Simulation summary

Q: What does r²SCAN give for Hf2Ta3Si4 [No. 14]?
A: The free-carrier plasma frequency is 3.28 eV, the RMS Fermi velocity is 4.86 ×10⁵ m/s, the ρλ is 23.4 ×10⁻¹⁶ Ω m², the lowest free-carrier plasma energy is 2.92 eV, the maximum Drude plasma frequency is 3.65 eV and the figure of merit ρλ along the optimal transport axis is 19.4 ×10⁻¹⁶ Ω m².

Q: What does r²SCAN give for La8C3NCl4 [No. 166]?
A: The free-carrier plasma frequency is 3.02 eV, the RMS Fermi velocity is 4.31 ×10⁵ m/s, the ρλ is 26.4 ×10⁻¹⁶ Ω m², the lowest free-carrier plasma energy is 1.31 eV, the maximum Drude plasma frequency is 3.58 eV and the figure of merit ρλ along the optimal transport axis is 19.3 ×10⁻¹⁶ Ω m².

Task: estimate the r²SCAN result for Fe2CoRh [No. 123].
Answer: free-carrier plasma frequency 6.26 eV, RMS Fermi velocity 5.42 ×10⁵ m/s, ρλ 8.88 ×10⁻¹⁶ Ω m², lowest free-carrier plasma energy 5.97 eV, maximum Drude plasma frequency 6.40 eV and figure of merit ρλ along the optimal transport axis 8.85 ×10⁻¹⁶ Ω m²

Q: What does r2SCAN+rVV10 give for Sn3AsTe2 [No. 15]?
A: The free-carrier plasma frequency is 4.45 eV, the RMS Fermi velocity is 6.90 ×10⁵ m/s, the ρλ is 19.0 ×10⁻¹⁶ Ω m², the lowest free-carrier plasma energy is 4.10 eV, the maximum Drude plasma frequency is 4.65 eV and the figure of merit ρλ along the optimal transport axis is 17.1 ×10⁻¹⁶ Ω m².

Task: estimate the r2SCAN+rVV10 result for Y5SbTe5 [C2/m].
Answer: free-carrier plasma frequency 3.33 eV, RMS Fermi velocity 6.53 ×10⁵ m/s, ρλ 29.9 ×10⁻¹⁶ Ω m², lowest free-carrier plasma energy 2.93 eV, maximum Drude plasma frequency 3.64 eV and figure of merit ρλ along the optimal transport axis 26.0 ×10⁻¹⁶ Ω m²

Q: What does r²SCAN give for YV2Al20 [Fd-3m]?
A: The free-carrier plasma frequency is 2.68 eV, the RMS Fermi velocity is 3.77 ×10⁵ m/s and the ρλ is 28.8 ×10⁻¹⁶ Ω m².

Q: What does r²SCAN give for Sr2Rh3Sn4 [No. 69]?
A: The free-carrier plasma frequency is 3.48 eV, the RMS Fermi velocity is 4.85 ×10⁵ m/s, the ρλ is 21.2 ×10⁻¹⁶ Ω m², the lowest free-carrier plasma energy is 2.84 eV, the maximum Drude plasma frequency is 4.26 eV and the figure of merit ρλ along the optimal transport axis is 15.0 ×10⁻¹⁶ Ω m².

Q: What does r²SCAN give for YbRuIrSi2 [No. 119]?
A: The free-carrier plasma frequency is 3.75 eV, the RMS Fermi velocity is 3.37 ×10⁵ m/s, the ρλ is 15.7 ×10⁻¹⁶ Ω m², the lowest free-carrier plasma energy is 3.47 eV, the maximum Drude plasma frequency is 4.24 eV and the figure of merit ρλ along the optimal transport axis is 11.9 ×10⁻¹⁶ Ω m².